Simulation summary

BeGdRbS3 in Cmcm, #63 by r2SCAN+rVV10 shifted to the HSE06 gap → refractive index at 589 nm (along a) 2.26, refractive index at 589 nm (along b) 2.13, refractive index at 589 nm (along c) 2.27
CeLaRb2O4 in P2/m, #10 by r2SCAN+U shifted to the HSE06 gap → calculated onset above band gap 0.42 eV, onset of direct absorption at 10 per μm 5.97 eV, direct absorption at 589 nm 0.00 per μm, efficiency of an ideal solar cell 0.5 μm thick by direct absorption 7.5 %
YBaSe2F in P4/mmm, #123 by r2SCAN+rVV10 shifted to the HSE06 gap → refractive index at 589 nm (across c) 2.49, refractive index at 589 nm (along c) 2.14
Ta2VB2 in P4/mbm by r2SCAN meta-GGA → nearest neighbours (B–B) 1.86 Å, nearest neighbours (Ta–B) 2.40 Å, nearest neighbours (V–B) 2.43 Å
wilkmanite (Ni3Se4) in C2/m by r2SCAN meta-GGA → interband ε2 (0.5 eV) 67, interband ε2 (0.75 eV) 38, interband ε2 (1 eV) 32, interband ε2 (1.25 eV) 30, interband ε2 (1.5 eV) 29, interband ε2 (2 eV) 18
BiZn2Rh5La2 in P4/mbm, #127 by r2SCAN meta-GGA → mean Bader basin volume (La) 19.6 Å³, mean Bader basin volume (Rh) 19.3 Å³, mean Bader basin volume (Zn) 11.8 Å³, mean Bader basin volume (Bi) 22.7 Å³
KFrH4 in P1, #1 by r2SCAN shifted to the HSE06 gap → refractive index at 589 nm (at 26° from c) 1.68, refractive index at 589 nm (at 40° from a) 1.70, refractive index at 589 nm (at 54° from b) 1.74
NiAs-type NiPo by r2SCAN meta-GGA → wavelength (dip in reflectance) 440 nm, reflectance (dip in reflectance) 42 %